Calculated properties

r²SCAN-D4/SMD//B3LYP-D4 predicts that the oxidation of the Si–Si bond in the silicon cluster model SiH(SiH$_3$)$_2$-SiH$_3$ by HO$_2$⁻ in aqueous solution (no further explicit waters, etchant at 1 mol/L, an alternative to the lowest path found, multistep oxidation) (remark: this method missed its lab check; rough, as a constrained structure stands in for a saddle; with so few waters the barrier may be far off) has a Gibbs free energy of activation ΔG‡ at 25 °C for the greatest climb from the reactants or any previously reached minimum of 28.5 kJ/mol. binary-encounter-Bethe (BEB) theory on G0W0 levels//ωB97X-D3(BJ) gives gaseous AlCl(OMe) (name: chloro(methoxo)aluminium) (remark: not checked against measurements) a total cross section for ionization by electron impact at 10 eV of 0.141 Å², a total cross section for ionization by electron impact at 12 eV of 0.503 Å², a total cross section for ionization by electron impact at 15 eV of 1.90 Å², a total cross section for ionization by electron impact at 20 eV of 4.53 Å², a total cross section for ionization by electron impact at 30 eV of 8.04 Å² and a total cross section for ionization by electron impact at 50 eV of 10.8 Å².